Simulation summary

## Ag<sub>2</sub>GeSiTe<sub>4</sub> (Fmm2, #42)
r2SCAN meta-GGA results
bulk modulus: 37 GPa

## PtK<sub>2</sub>RbO<sub>4</sub> (I-4m2, #119)
MACE-MPA-0 (machine-learned potential) results
bulk modulus: 30 GPa

## Cu3SbTe4 (I-42m)
DFT (PBEsol) results
bulk modulus: 58 GPa

## Pb<sub>7</sub>SnRu (P-6, #174)
r2SCAN meta-GGA results
bulk modulus: 46 GPa

## ordered Mg<sub>0.8</sub>Zn<sub>0.2</sub>In (P-1, #2)
PET-OMat-S (machine-learned potential) results
bulk modulus: 40 GPa

## Fe4Pt5 (I4/mmm)
PET-OMat-S (machine-learned potential) results
bulk modulus: 193 GPa

## Sn<sub>4</sub>CoFe<sub>3</sub> (Im-3m, #229)
SevenNet-0 (machine-learned potential) results
remark: not the ground state
bulk modulus: 153 GPa

## TiInK<sub>2</sub>Cl<sub>6</sub> (R-3, #148)
DFT (PBEsol) results
bulk modulus: 19 GPa

## CuMg<sub>3</sub>Sr (P2<sub>1</sub>/m, #11)
DFT (PBEsol) results
bulk modulus: 34 GPa

## Ni<sub>2</sub>Pd<sub>5</sub> (I4/mmm, #139)
MEAM (force field) results
bulk modulus: 191 GPa

## NiAu2Zn2 (C2/m)
SevenNet-l3i5 (machine-learned potential) results
bulk modulus: 105 GPa

## ZnCd<sub>5</sub>S<sub>5</sub>Te (Cm, #8)
MACE-MPA-0 (machine-learned potential) results
bulk modulus: 47 GPa